Calculated properties

In experiments on Mn3Ge (I4/mmm), the ordered moment is 1.9 μB (D0_22, for Mn, 298 K, composition Mn3.4Ge, site II).
Q: What does LDA give for D022 Mn3Ge (remark: not the ground state)?
A: The DOS near EF (about ±0.2 eV) is 1.147 states/eV per atom, the average vF is 2.172 10⁵ m/s, the spin polarization near EF is 18.12 % and the max. atomic spin moment ms is 1.152 μB.